Calculated properties

TaNbSSe3 (P3m1), Sb substituting for Ta, 1 in 4 | PBE+D3(BJ) | cell parameter a: 3.453 Å | lattice parameter c: 12.15 Å | average nearest-neighbor distance at the 6-coordinate dopant site: 2.759 Å | lattice volume change on a per-atom basis: 3.964 %